r2SCAN+rVV10 predicts that the reaction O-H* + Ru(EtCp)2 → O-Ru(EtCp)* + EtCpH (Ru(EtCp)2 = bis(ethylcyclopentadienyl)ruthenium) on hydroxylated monoclinic HfO2(-111) slab with a terminal OH density of 2.3 nm⁻² and a bridging OH density of 2.3 nm⁻² (simulation cell cross-section 1.31 nm²) (remark: this method missed its lab check on barriers) has a reaction barrier from the adsorbed state of 2.06 eV and an energy of the transition state with respect to the separated reactants of 0.92 eV.
r2SCAN+rVV10 gives the reaction O-H* + Hf(MeCp)2Me(OMe) → O-Hf(MeCp)2(OMe)* + CH4 (Hf(MeCp)2Me(OMe) = methoxo(methyl)bis(methylcyclopentadienyl)hafnium) on α-cristobalite SiO2(101) with 4.9 single silanols per nm² (1.63 nm² cell) (remark: not checked against measurements) a ΔE_rxn (separated reactants → separated products) of -2.42 eV.
r2SCAN+rVV10 predicts that the reaction Ru(tmm)(CO)3 → Ru(tmm)(CO)2* + CO* (Ru(tmm)(CO)3 = tricarbonyl(trimethylenemethane)ruthenium) at a full inhibitor layer of diethyl sulfide (bound by Et2S → C2H5S* + C2H5*; 2.2 per nm²) on clean TiN(100) surface (simulation cell cross-section 1.78 nm²) (remark: not checked against measurements; other bonds change too) has an energy change of reaction from isolated reactants to adsorbed products of 0.04 eV.
transition-state theory on rev-vdW-DF2//r2SCAN+rVV10 predicts that the reaction [C8H18O3P]H* + HfCp(NMe2)3 → [C8H18O3P]Hf(C5H5)(NMe2)2* + HNMe2 (HfCp(NMe2)3 = (cyclopentadienyl)tris(dimethylamido)hafnium) at a full inhibitor layer of octylphosphonic acid (bound by OctPO3H2 → PC8H18O3* + ½ H2; 5.4 per nm²) on clean (110) surface of tungsten (surface cell area 1.48 nm², p = 10 Pa) (remark: not checked against measurements; from a constrained structure, not a true saddle; with estimated vibrations) has a lg(k/s⁻¹) for the reaction starting from the adsorbed state, 250 °C of -88.2.
optB88-vdW//r2SCAN+rVV10 predicts that bis(ethylcyclopentadienyl)ruthenium adsorbed on a full inhibitor layer of (tert-butyl)(dimethylamino)dimethylsilane (bound by SiMe2(tBu)(NMe2) → SiC8H20N* + ½ H2; 1.9 per nm²) on clean (0001) surface of ruthenium (simulation cell cross-section 1.57 nm²) (remark: not checked against measurements) has a molecular ΔE_ads (negative for binding) of -1.06 eV.